CsKCaBrI3 (Imm2, orthorhombic) / DFT-r2SCAN / volume per atom: 46.3 A^3/atom